First-principles data

Q: What does r2SCAN give for ScZrPd₂ (P4/mmm)?
A: The L* value is 74, the colour parameter a* is 12, the CIELAB yellow-blue coordinate b* is 29 and the C* value in CIELAB color space is 31.

Task: estimate the r2SCAN result for CeIrSi (P2₁3).
Answer: L* value 77, colour parameter a* -1, CIELAB yellow-blue coordinate b* 5 and C* value in CIELAB color space 5

Q: What does r²SCAN+rVV10 give for Rb₂CdGaSb₂ (Ibam)?
A: The L* value is 71, the colour parameter a* is 3, the CIELAB yellow-blue coordinate b* is -2 and the C* value in CIELAB color space is 4.

Q: What does r2SCAN give for Y4Mg7Si6 (C2/m)?
A: The L* value is 75, the colour parameter a* is 0.00, the CIELAB yellow-blue coordinate b* is 0.00 and the C* value in CIELAB color space is 0.00.

Q: What does r2SCAN give for Sc₂CuZn₂ (C2/m)?
A: The L* value is 78, the colour parameter a* is 3, the CIELAB yellow-blue coordinate b* is 7 and the C* value in CIELAB color space is 7.

Q: What does r2SCAN give for Zr₂Fe₃Ni (P6₃/mmc)?
A: The L* value is 82, the colour parameter a* is 2, the CIELAB yellow-blue coordinate b* is 0.00 and the C* value in CIELAB color space is 2.

Task: estimate the r2SCAN result for Ti₂Pd₉Sb (P4/mmm).
Answer: L* value 84, colour parameter a* -1, CIELAB yellow-blue coordinate b* 3 and C* value in CIELAB color space 3

Q: What does r2SCAN give for CaLaRh₄Sn₂ (P-6m2)?
A: The L* value is 78, the colour parameter a* is 0.00, the CIELAB yellow-blue coordinate b* is 3 and the C* value in CIELAB color space is 3.

Q: What does r2SCAN give for Sc₆CoGa₂ (P-62m)?
A: The L* value is 74, the colour parameter a* is 2, the CIELAB yellow-blue coordinate b* is 3 and the C* value in CIELAB color space is 4.

Q: What does r2SCAN give for Cr₃GeC₂ (P6₃/mmc)?
A: The L* value is 77, the colour parameter a* is -1, the CIELAB yellow-blue coordinate b* is 9 and the C* value in CIELAB color space is 9.

Task: estimate the r2SCAN result for Th2Zn17-type Pr2Fe17 (R-3m).
Answer: L* value 78, colour parameter a* -1, CIELAB yellow-blue coordinate b* 2 and C* value in CIELAB color space 2

Q: What does r2SCAN give for TiTaPt₂ (P4/mmm)?
A: The L* value is 81, the colour parameter a* is 0.00, the CIELAB yellow-blue coordinate b* is 6 and the C* value in CIELAB color space is 6.

Task: estimate the r2SCAN result for MgHfSb (P4/nmm).
Answer: L* value 73, colour parameter a* 0.00, CIELAB yellow-blue coordinate b* -3 and C* value in CIELAB color space 3

Q: What does r2SCAN give for Hf₂PtN (Cmcm)?
A: The L* value is 75, the colour parameter a* is 2, the CIELAB yellow-blue coordinate b* is -1 and the C* value in CIELAB color space is 2.

Q: What does r2SCAN give for Pd8Al2Se (C2/m)?
A: The L* value is 78, the colour parameter a* is 0.00, the CIELAB yellow-blue coordinate b* is 4 and the C* value in CIELAB color space is 4.

Q: What does r²SCAN+rVV10 give for Ba₂Sr₄Sb₃O₂ (I4/mmm)?
A: The L* value is 52, the colour parameter a* is 0.00, the CIELAB yellow-blue coordinate b* is -14 and the C* value in CIELAB color space is 14.